| compound | system | functional | remark | result |
|---|---|---|---|---|
| O vacancy holding two H in amorphous In-Ga-Zn oxide (In:Ga:Zn = 4:2:3) | - | DD-PBE0 | a learned potential made the glass; not checked against measurements; in r2SCAN it would probably ionise first at some sites | std. dev. of the lowest single-hop energy barrier over sites, H migration among metal sites, charge state 0 0.42 eV |
| substitutional Rh on the Ti site in amorphous Ti38B25N37 | mean over sites | PBEsol on r²SCAN geometries | not checked against measurements; a learned potential made the glass; some hops differ from the host atom's; sites were chosen for an easy hop of the host's atom | solute–vacancy binding energy for an adjacent Ti vacancy (positive = attraction) -0.27 eV; ΔQ relative to Ti self-diffusion (ΔE_m − E_b, vacancy mechanism, E_b > 0 for attraction) 0.47 eV |
| HfO2 in the orthorhombic Pbcn structure with 6.25% Y and 6.25% Ta substitution on the cation sublattice | stress-free, one quasi-random Hf28Y2Ta2O64 cell | HSE06 on r²SCAN+rVV10 geometries | not checked against measurements | E − E_Pca2_1 -8.1 meV per formula unit |
| α-cristobalite SiO2(101) with 4.9 single silanols per nm² | band of the skeletal bend at CH bonded to two C and Hf (mixed with the skeletal bend at Hf bonded to five C, two N and O; bend of CH bonded to two C and Hf; the higher in wavenumber of 2 such; 2 modes per cell) at the reacting site before the step O-Hf(C5H5)(NMe2)2* → O-HfH(C5H5)(NMe2)* + MeN=CH2 (earlier: HfCp(NMe2)3 binds at O-H and loses NMe2 as HNMe2), 1.6 nm² cell | DFT-PBEsol | such values missed their lab check in r2SCAN+rVV10 | intensity-weighted band centre (harmonic) 831 cm⁻¹ |
| gaseous AlMe2(CH2tBu)⁻ | doublet, anion of: dimethyl(neopentyl)aluminium | ωB97X-D3(BJ) | the ion is at best metastable | zero-point vibrational energy (ZPVE) 5.957 eV |
| gaseous ZnEt | name: ethylzinc | binary-encounter-Bethe (BEB) theory on Hartree-Fock orbitals with an ωB97M-V threshold | not checked against measurements | ionization rate constant K_iz for Maxwellian electrons at T_e = 2 eV 7.6e-16 m³/s; ionization rate constant K_iz for Maxwellian electrons at T_e = 3 eV 3.9e-15 m³/s; ionization rate constant K_iz for Maxwellian electrons at T_e = 5 eV 1.8e-14 m³/s; ionization rate constant K_iz for Maxwellian electrons at T_e = 10 eV 7.4e-14 m³/s |
| clean Si(111)-2×2 with adatoms | gain peak (mostly the symmetric B-H stretch of BH2 bonded to Si) in the infrared difference spectrum (after less before, reacting groups only, field normal to the surface, 20 cm-1 line width) of the step BH3(g) → BH2* + H* (at an adatom and the nearest rest atom (bare Si and bare Si)), 1.5 nm² cell | r²SCAN+rVV10 | the product may have lower forms | harmonic frequency ω 2557 cm⁻¹ |
| isolated slab of 5 cation layers cleaved from bulk rutile TiO2 (P42/mnm) along the (101) plane | bare | r²SCAN+rVV10 | not checked against measurements | magnitude of the in-plane cation off-centering relative to the anions at the slab center 0.052 angstrom; size of the out-of-plane polar shift between the cation and anion sublattices in the middle of the film 0.004 angstrom |